DFT results

[DFT-PBEsol] Co3Sn2 (space group R-3m), +4.5% biaxial strain in the (0001) plane: lattice constant a = 5.446 Å, lattice constant c = 18.24 Å, density = 8.808 g/cm³, mean distance to the nearest neighbour = 2.538 Å, shortest distance from Co to its first shell of neighbours = 2.492 Å, longest distance from Co to its first shell of neighbours = 2.867 Å
[DFT-PBE] Ti2HgN2 (space group No. 99): lattice constant a = 3.905 Å, density = 6.248 g/cm³, mean distance to the nearest neighbour = 2.108 Å